GGA-PBEsol predicts that C6H28N6S6Sn2 (P-1) has a min. optical phonon freq. at Γ (imag. as negative) of 36.89 cm-1, an average ε_∞ of 3.504 and a n_avg (long-wavelength limit, mean over directions) of 1.872.

PET-OMat-S (machine-learned potential) gives MnV15 (Cmmm) a min. optical phonon freq. at Γ (imag. as negative) of 95.90 cm-1.

MACE-MPA-0 (machine-learned potential) predicts that Ir8FeCo (Cmmm) has a min. optical phonon freq. at Γ (imag. as negative) of 86.27 cm-1.

HSE06+D3 gives AsCl3 (R-3) a min. optical phonon freq. at Γ (imag. as negative) of 29.27 cm-1.

PET-OMat-S (machine-learned potential) predicts that Ce2FeGe4 (Amm2) has a min. optical phonon freq. at Γ (imag. as negative) of 40.43 cm-1.

GGA-PBEsol gives Al4Co2Cu (I4/mmm) a min. optical phonon freq. at Γ (imag. as negative) of 68.30 cm-1.

PET-OMat-S+D3(BJ) (machine-learned potential) gives BiSbSe2Te (R-3m) a min. optical phonon freq. at Γ (imag. as negative) of 22.74 cm-1.

PET-OMat-S (machine-learned potential) predicts that Ga4Ir3Mn (Im-3m) (remark: not the ground state) has a min. optical phonon freq. at Γ (imag. as negative) of 91.04 cm-1.

PET-OMat-S (machine-learned potential) predicts that Ni3Rh2 (Immm) has a min. optical phonon freq. at Γ (imag. as negative) of 104.5 cm-1.

SevenNet-0 (machine-learned potential) predicts that GeSc2Te4 (Fd-3m) has a min. optical phonon freq. at Γ (imag. as negative) of 29.39 cm-1.

rVV10 predicts that C12H4Br4O2 (P21/c) has a min. optical phonon freq. at Γ (imag. as negative) of 34.03 cm-1.

PET-OMat-S (machine-learned potential) predicts that Pd7Ti (P-6m2) has a min. optical phonon freq. at Γ (imag. as negative) of 25.97 cm-1.

MACE-MPA-0 (machine-learned potential) predicts that AlIn5N3Sb3 (Amm2) has a min. optical phonon freq. at Γ (imag. as negative) of -216.8 cm-1.

rVV10 gives C8H7BrSe2 (P-1) a min. optical phonon freq. at Γ (imag. as negative) of 21.37 cm-1.

GGA-PBEsol predicts that NaTaF6 (P42/mcm) has a min. optical phonon freq. at Γ (imag. as negative) of 30.69 cm-1, an average ε_∞ of 2.155, a n_avg (long-wavelength limit, mean over directions) of 1.468 and a birefringence Δn (n_e − n_o) of 0.007.

GGA-PBEsol gives KLaSeTe (R3m) a min. optical phonon freq. at Γ (imag. as negative) of 88.96 cm-1, an average ε_∞ of 6.044, a n_avg (long-wavelength limit, mean over directions) of 2.458 and a birefringence Δn (n_e − n_o) of -0.410.